First-principles data

Within LDA, RhNbSb in F-43m, no. 216 is found to have a calculated band gap of 0.0 eV.

CsCNSe (010) in Pnma, no. 62 (t_film = 9.5 Å) was studied in WC, where its EA equals 1.0 eV.

The Sb_i[0] defect in Rh4YSr2Sb3 in P-4m2, no. 115 (30-atom supercell, referenced to the pure elements) was studied in MS0 (remark: doubtful: it includes the strain energy of another functional's geometry), where its formation energy equals 1.1 eV.

CsHf2Br9 in P2/c was studied in HSE06, where its calculated largest energy gap near the Fermi level equals 4.314 eV and its calculated HOMO-LUMO energy gap ΔE_HL equals 4.314 eV.

The N_C defect (next to 3 Ta and 3 V) in CrVTaC2 in R3m, no. 160 (1 out of 14) was studied in PBEsol, where its DOS near E_F (about ±0.4 eV) equals 0.685 states/eV per atom.

Within HSE06, Ge substituting for P (site 3 of 3) in In4P2AsSb in Pmm2 (1 in 8) (remark: doubtful) is found to have a total magnetic moment per cell of 0.000 Bohr magnetons and a maximum local spin moment of 0.000 Bohr magnetons.

Within HSE06, the Bi_Sn defect (next to 3 Ni and 3 Pd) in Sn2NiAuPd in P3m1, no. 156 (1 out of 12) is found to have a DOS near E_F (about ±0.4 eV) of 0.270 states/eV per atom.

Within r²SCAN+rVV10, the Pd_Mo defect (site 2 of 2) in beta-magnesium molybdate (1 out of 4) (remark: doubtful: it includes the strain energy of another functional's geometry) is found to have a substitution energy E_sub of 11.5 eV.

Within r²SCAN+rVV10, AgZnAsO4 in I-4 is found to have a m_e* of 0.35 mₑ.

The Mo_W defect in WMg3O6 in P21/c, no. 14 (1 out of 4) was studied in r²SCAN, where its unit cell dimension a equals 5.092 Å, its lattice constant b equals 5.300 Å, its unit cell dimension c equals 9.088 Å, its mean dopant-site bond length (CN = 6) equals 1.917 Å and its lattice volume change on a per-atom basis equals -0.162 %.

Co4Ni in I4/m was studied in r²SCAN, where its elastic constant C13 equals 184.4 GPa, its elastic constant C33 equals 285.7 GPa, its elastic constant C44 equals 146.0 GPa, its maximum local spin moment equals 1.942 Bohr magnetons, its Poisson's ratio from the Hill-averaged bulk and shear moduli equals 0.322 and its polycrystalline longitudinal elastic wave velocity v_l equals 6.000 km s⁻¹.

Within PBEsol, FeSr2BaO5 in Immm, no. 71 (remark: doubtful) is found to have a G_H of 57.56 GPa, a VRH Young's modulus of 147.5 GPa, a Poisson's ratio from the Hill-averaged bulk and shear moduli of 0.281, a polycrystalline longitudinal elastic wave velocity v_l of 5.682 km s⁻¹, a transverse elastic wave velocity in the polycrystal of 3.134 km s⁻¹ and a Debye temperature (elastic) of 430.2 K.